At the r²SCAN level, the (310) beta-Ti3Au surface (space group Pm-3n, no. 223) shows a surface energy γ of 2.18 J/m².

According to HSE06, As2Te2S (space group R-3m, no. 166) has a calculated direct band gap of 0.96 eV.

At the r2SCANh level, calcium silver tin selenide (Ca7Ag16SnSe16) (space group P-3m1, no. 164) shows a ΔHf of -0.94 eV/atom.

According to HSE06, β-ZrI2 has a calculated band gap of 0.68 eV. In experiments on it, the band gap is 0.1 eV (β (WTe2 type), approximate, electrical).

At the r²SCAN level, Ba7Zn8W(CO3)8F16 (space group P1, no. 1) shows a calculated band gap of 1.78 eV.

According to an optimally tuned hybrid (PBE-based, with a spin-orbit correction), β-CdP2 (space group P4_32_12, no. 96) has a calculated band gap indirectness (E_dir − Eg) from the optimally tuned hybrid of 0.18 eV.

At the r²SCAN level, Sr4V4O11 (space group Pm) shows a shear modulus of 84 GPa and an E of 211 GPa.

At the the study of a defect (r2SCAN, against HSE06's band edges) level, interstitial Cd in Cu2Al2TeS3 (space group C2) shows a defect formation energy at mid-gap under the most favorable growth conditions of 3.28 eV and an interstitial E_f at EF = Eg/2 (elemental chemical potential) of 2.52 eV.

According to r²SCAN, the (10-12) surface of Sc2Co3Ir (space group P63/mmc) has an electron work function of 3.62 eV.

According to r²SCAN, Y3CoO6 (space group Cmc21) has a bulk modulus of 142 GPa.

According to r2SCAN+rVV10, without spin-orbit coupling, at 300 K, silver mercury aluminum sulfide (AgHg2AlS4) (space group I-42m, no. 121) has a DOS effective mass of electrons mde of 0.14 mₑ and a hole density-of-states effective mass of 5.73 mₑ.

According to r²SCAN, the (110) surface plane of gallium tin telluride (Ga2SnTe) (space group I-42d, no. 122) (remark: on (110), next to Ga) has a dissociation barrier of adsorbed CH4 (r2SCAN) of 1.97 eV, a DFT-r2SCAN reaction barrier for CH4 dissociation starting from the free molecule and clean surface of 1.887 eV and a DFT-r2SCAN transition-state energy for bond cleavage in CH4 of 1.89 eV.